First-principles data

P4S16 (#2) by r²SCAN+D4 → maximum eigenvalue of the hole effective-mass tensor 14.25 m₀, hole DOS mass 4.35 m₀, energy separation to the next band at the valence band maximum 0.20 eV, smallest energy separation to the next band among states near the valence band maximum 0.10 eV
MnO (F-43m) by r²SCAN+U → maximum eigenvalue of the hole effective-mass tensor 4.09 m₀, hole DOS mass 9.69 m₀, energy separation to the next band at the valence band maximum 0.37 eV, smallest energy separation to the next band among states near the valence band maximum 0.15 eV
O5TeTl4 (#2) by r²SCAN+rVV10 → maximum eigenvalue of the hole effective-mass tensor 1.83 m₀, hole DOS mass 1.08 m₀, energy separation to the next band at the valence band maximum 0.66 eV, smallest energy separation to the next band among states near the valence band maximum 0.52 eV
BeIn2S4 (I-4) by DFT (r2SCAN) → maximum eigenvalue of the hole effective-mass tensor 1.19 m₀, hole DOS mass 2.65 m₀, energy separation to the next band at the valence band maximum 0.00 eV, smallest energy separation to the next band among states near the valence band maximum 0.00 eV
N2NiTi (#141) by DFT (r2SCAN) → maximum eigenvalue of the hole effective-mass tensor 4.50 m₀, hole DOS mass 1.50 m₀, energy separation to the next band at the valence band maximum 0.38 eV, smallest energy separation to the next band among states near the valence band maximum 0.10 eV
AsIrTe (#198) by r²SCAN+rVV10 → maximum eigenvalue of the hole effective-mass tensor 0.36 m₀, hole DOS mass 1.99 m₀, energy separation to the next band at the valence band maximum 0.54 eV, smallest energy separation to the next band among states near the valence band maximum 0.25 eV